ordered Mo0.5W1.5Ta in No. 10 by HSE06 → electronic DOS in a window of about ±0.2 eV centered on the Fermi energy 0.415 states/eV per atom
intermetallic ZrAgAl in No. 107 by HSE06 → electronic DOS in a window of about ±0.2 eV centered on the Fermi energy 0.335 states/eV per atom, mean carrier speed at the Fermi energy 5.878 10⁵ m/s
Cu2PS4 in No. 121, +2.4% biaxial strain in the (001) plane, other dimensions held by HSE06 (remark: doubtful: it relaxed to a cell whose proportions differ from the given one's by over 8%) → electronic DOS in a window of about ±0.2 eV centered on the Fermi energy 0.570 states/eV per atom, E(ε) − E(0) 6.845 meV atom⁻¹, average in-plane normal stress (+ tensile, − compressive) 2.217 GPa
intermetallic IrPdCuGa in No. 216, +1% biaxial strain in the (001) plane by rev-vdW-DF2 → electronic DOS in a window of about ±0.2 eV centered on the Fermi energy 0.342 states/eV per atom, mean carrier speed at the Fermi energy 5.749 10⁵ m/s, E(ε) − E(0) 1.469 meV atom⁻¹, average in-plane normal stress (+ tensile, − compressive) 1.693 GPa
SrTa2Si2C in P4/mmm by LAK → electronic DOS in a window of about ±0.2 eV centered on the Fermi energy 0.324 states/eV per atom
ScPt2Sn in I4/mmm by LDA → electronic DOS in a window of about ±0.2 eV centered on the Fermi energy 0.516 states/eV per atom, mean carrier speed at the Fermi energy 6.206 10⁵ m/s
CrMnAl in I4mm by r²SCAN → electronic DOS in a window of about ±0.2 eV centered on the Fermi energy 0.505 states/eV per atom, mean carrier speed at the Fermi energy 3.332 10⁵ m/s
intermetallic IrCu in No. 129 by optB86b-vdW → electronic DOS in a window of about ±0.2 eV centered on the Fermi energy 0.736 states/eV per atom, mean carrier speed at the Fermi energy 3.370 10⁵ m/s, Voigt–Reuss–Hill shear modulus 107.1 GPa, E_VRH 277.7 GPa, elastic tensor component C11 406.2 GPa, elastic tensor component C12 155.8 GPa
HfZr3C4 in Pm-3m, on the lattice of HfNb3C4 by HSE06 → electronic DOS in a window of about ±0.2 eV centered on the Fermi energy 0.079 states/eV per atom
Hf2WN3 in Immm, on the lattice of Hf2CrN3 by LDA → electronic DOS in a window of about ±0.2 eV centered on the Fermi energy 0.339 states/eV per atom
intermetallic CaAg3Ga2 in No. 65 by vdW-DF2 → electronic DOS in a window of about ±0.2 eV centered on the Fermi energy 0.403 states/eV per atom
Li2MoBr6 in R-3 by TM → electronic DOS in a window of about ±0.2 eV centered on the Fermi energy 0.571 states/eV per atom, near-E_F spin polarization 100 %, largest on-site spin moment 1.759 μ_B
IrAgZn4Si2 in P-6m2 by r²SCAN → electronic DOS in a window of about ±0.2 eV centered on the Fermi energy 0.247 states/eV per atom
strontium magnesium oxide (Sr3MgO) in No. 221 by LDA+SOC → electronic DOS in a window of about ±0.2 eV centered on the Fermi energy 0.773 states/eV per atom
KCo2P2 in I4/mmm by LDA → electronic DOS in a window of about ±0.2 eV centered on the Fermi energy 0.409 states/eV per atom
scandium palladium copper germanide (ScPdCuGe2) in No. 119 by LDA → electronic DOS in a window of about ±0.2 eV centered on the Fermi energy 0.356 states/eV per atom
iron nickel telluride (FeNi2Te4) in No. 12, at 2.5 GPa by PBEsol (remark: doubtful: the average over energy may be far from the value at the Fermi level itself, and can even change the other way) → electronic DOS in a window of about ±0.2 eV centered on the Fermi energy 0.798 states/eV per atom
intermetallic CrMo3Ru2 in No. 166, -1.2% biaxial strain in the (11-20) plane by vdW-DF2 → electronic DOS in a window of about ±0.2 eV centered on the Fermi energy 0.793 states/eV per atom, E(ε) − E(0) 5.115 meV atom⁻¹, average in-plane normal stress (+ tensile, − compressive) -4.367 GPa
intermetallic TiNbMoCo in No. 216 by PBEsol → electronic DOS in a window of about ±0.2 eV centered on the Fermi energy 0.640 states/eV per atom, near-E_F spin polarization 12.90 %, Voigt–Reuss–Hill shear modulus 93.01 GPa, E_VRH 243.0 GPa, elastic tensor component C11 372.1 GPa, elastic tensor component C12 127.3 GPa
W2AlC in P63/mmc, -1.5% biaxial strain in the (10-10) plane by HSE06 → electronic DOS in a window of about ±0.2 eV centered on the Fermi energy 0.390 states/eV per atom, E(ε) − E(0) 8.181 meV atom⁻¹, average in-plane normal stress (+ tensile, − compressive) -7.060 GPa
intermetallic Ti4NiCu3 in No. 99 by PBEsol → electronic DOS in a window of about ±0.2 eV centered on the Fermi energy 0.608 states/eV per atom, Voigt–Reuss–Hill shear modulus 70.31 GPa, E_VRH 182.8 GPa, elastic tensor component C11 257.1 GPa, elastic tensor component C12 73.39 GPa, elastic tensor component C13 123.7 GPa
vanadium carbide (V4C3) in No. 12 by vdW-DF2 → electronic DOS in a window of about ±0.2 eV centered on the Fermi energy 0.589 states/eV per atom
intermetallic WCoCuAl in No. 99 by PBEsol → electronic DOS in a window of about ±0.2 eV centered on the Fermi energy 0.570 states/eV per atom, mean carrier speed at the Fermi energy 3.479 10⁵ m/s, Voigt–Reuss–Hill shear modulus 92.28 GPa, E_VRH 242.5 GPa, direction-averaged Drude plasma frequency 4.156 eV, intraband plasma frequency ω_p (E ∥ ab) 3.934 eV
ZrTiGe2 in P2/m by HSE06 → electronic DOS in a window of about ±0.2 eV centered on the Fermi energy 0.264 states/eV per atom, mean carrier speed at the Fermi energy 4.857 10⁵ m/s